- amorphous SiO2 with 4.1 OH per nm², band of the C-H stretch of CH bonded to two C and Hf (5 modes per cell) at the reacting site before the step O-H* + (O)2Hf(C5H5)(NMe2)* → (O)3Hf(C5H5)* + HNMe2 (earlier: HfCp(NMe2)3 binds at O-H and loses NMe2 as HNMe2, then the grafted group loses NMe2 as HNMe2 to another O-H), 1.5 nm² cell: PBEsol (remark: not checked against measurements; one small patch, and a learned potential made the glass; rough, from few k-points) in-plane infrared intensity I_x + I_y per cell 22 km/mol